Simulation summary

| crystal | symmetry | system | functional | lattice thermal conductivity (kL) [W/(m·K)] | lattice contribution to thermal conductivity in the isotopically pure limit [W/(m·K)] | lattice contribution to the thermal conductivity with 100 nm grains [W/(m·K)] | thermal diffusivity of the lattice [mm²/s] | CV [MJ/(m³ K)] | anharmonic phonon line width in % of frequency (heat-capacity-weighted average) | lab value |
|---|---|---|---|---|---|---|---|---|---|---|
| ZnSnAs2 | P-4m2 | at 300 K | r2SCAN+rVV10 | 21 | 22 | 8.2 | 14 | 1.57 | 1.1 | ZnSnAs2 (chalcopyrite, I-42d): thermal conductivity = 15 W/(m K) (300 K) |